Within r2SCAN, cubic V3Co (#223) is found to have a V 3d projected DOS at the Fermi level (states/eV per V atom) of 0.45 and a Co 3d projected DOS at the Fermi level (states/eV per Co atom) of 0.48. Within r2SCAN, Y2Ni3Ga4Al (P-4m2) is found to have an Y 4d projected DOS at the Fermi level (states/eV per Y atom) of 0.70, a Ni 3d projected DOS at the Fermi level (states/eV per Ni atom) of 0.57, a Ga 4s projected DOS at the Fermi level (states/eV per Ga atom) of 0.028, a Ga 4p projected DOS at the Fermi level (states/eV per Ga atom) of 0.40 and an Al 3p projected DOS at the Fermi level (states/eV per Al atom) of 0.23. Within r2SCAN, hexagonal Ti5CoSn3 (#193) is found to have a Ti 3d projected DOS at the Fermi level (states/eV per Ti atom) of 1.11, a Co 3d projected DOS at the Fermi level (states/eV per Co atom) of 0.70, a Sn 5s projected DOS at the Fermi level (states/eV per Sn atom) of 0.009 and a Sn 5p projected DOS at the Fermi level (states/eV per Sn atom) of 0.12. orthorhombic Cr13Mn3 (#38) was studied in r2SCAN, where its Cr 3d projected DOS at the Fermi level (states/eV per Cr atom) equals 0.33 and its Mn 3d projected DOS at the Fermi level (states/eV per Mn atom) equals 0.42.